amorphous In-Ga-O with In:Ga = 3:1, O atom (bonded to 3 In and 1 Ga; 2.87 Å from the defect) at interstitial H (charge -1; as H on metal; nearest metals Ga at 1.7 Å, In at 1.7 Å, Ga at 2.6 Å, In at 2.9 Å and In at 3.4 Å)
functional: r²SCAN
remark: such values missed their lab check; a learned potential made the glass; usually not the lowest form at this charge; includes a lasting rearrangement of the glass
¹⁷O quadrupole coupling constant (C_Q): 3.57 MHz
quadrupolar asymmetry parameter η<sub>Q</sub>: 0.34

amorphous In-Ga-Zn oxide (In:Ga:Zn = 4:1:1), O atom (bonded to 2 In and 1 Ga; 3.38 Å from the defect) at interstitial H (charge -1; as a hydroxyl; nearest metals Zn at 2.2 Å, In at 2.4 Å, In at 2.6 Å, Ga at 2.7 Å and Zn at 3.2 Å)
functional: LAK on r2SCAN geometries
remark: such values missed their lab check; a learned potential made the glass; the structure isn't a minimum in HSE06; metals trap two of the electrons, and in HSE06 such forms are almost never as stable as charge +1; includes a lasting rearrangement of the glass
¹⁷O quadrupole coupling constant (C_Q): 4.56 MHz